* YTaGe (space group P4/nmm): rev-vdW-DF2 mean density of states in a window of roughly ±0.4 eV centred on EF 0.751 states/eV per atom
* strontium tungstate (SrWO4) (space group No. 13): MVS calculated E_gap 3.97 eV